Computed values

* Au2Ag (I4/mmm), neutral O interstitial, 27-atom cell, Ag-rich: SevenNet-l3i5 (machine-learned potential) defect formation energy 0.58 eV
* orthorhombic In4As3Sb (Pmm2, no. 25), neutral lithium at an interstitial site (Li_{i}), 32-atom cell, from the pure elements: HSE06 (remark: doubtful: it includes the strain energy of another functional's geometry) defect formation energy -0.07 eV
* Zr6B2CS3 (P-1), neutral C-on-B antisite, 36-atom cell, from the pure elements: r2SCAN defect formation energy -0.63 eV
* rhombohedral La8PtAs3Te4 (R-3m, no. 166), neutral missing tellurium atom (v_{Te}) (site 2 of 2), 32-atom cell, from the pure elements: TM (remark: doubtful: it includes the strain energy of another functional's geometry) defect formation energy 4.16 eV
* CsKSb3 (Fmmm), neutral Sb interstitial, 30-atom cell, from the pure elements: GAM defect formation energy 0.78 eV
* tetragonal La14InAl (P4/mmm, no. 123), neutral oxygen at an interstitial site (O_{i}), 32-atom cell, from the pure elements: r2SCAN defect formation energy -5.80 eV
* trigonal BaFeS2O8 (P-3, no. 147), neutral copper at an interstitial site (Cu_{i}), 36-atom cell, from the pure elements: SOGGA11 (remark: doubtful: it includes the strain energy of another functional's geometry) defect formation energy 3.80 eV
* Co2CuAl2 (R-3m), neutral Al vacancy, 35-atom cell, from the pure elements: PBEsol defect formation energy 1.15 eV
* Y2Ir5P2 (P4/mmm), neutral P vacancy, 36-atom cell, from the pure elements: PET-OMat-S (machine-learned potential) defect formation energy 3.27 eV
* V3CoNi2Si3 (P3m1), neutral Ni vacancy (next to 1 Si and 7 V), 36-atom cell, from the pure elements: PBEsol defect formation energy 0.79 eV
* trigonal Al3PSb2 (P3m1, no. 156), neutral missing antimony atom (v_{Sb}) (site 2 of 4), 36-atom cell, from the pure elements: SevenNet-0 (machine-learned potential) (remark: doubtful) defect formation energy 2.21 eV
* CuAsSe2 (Pnma), neutral Cu-on-As antisite, 32-atom cell, from the pure elements: LDA (remark: doubtful: it includes the strain energy of another functional's geometry) defect formation energy 0.40 eV
* W2MoAl3N6 (P3m1), neutral W-on-Mo antisite, 48-atom cell, from the pure elements: PET-OMat-S (machine-learned potential) defect formation energy 0.22 eV
* rhombohedral Mg2ScSbO6 (R3, no. 146), neutral antisite antimony on the magnesium sublattice (Sb_{Mg}) (site 2 of 2), 40-atom cell, from the pure elements: r²SCAN+rVV10 defect formation energy 7.82 eV
* trigonal Hf3Zr3C2N4 (P3m1, no. 156), neutral missing zirconium atom (v_{Zr}) (site 1 of 3), 36-atom cell, from the pure elements: vdW-DF3-opt1 (remark: doubtful: it includes the strain energy of another functional's geometry) defect formation energy 5.73 eV
* TiIrSi (P31m), neutral Ti vacancy, 27-atom cell, from the pure elements: HSE06 (remark: doubtful: it includes the strain energy of another functional's geometry) defect formation energy 3.31 eV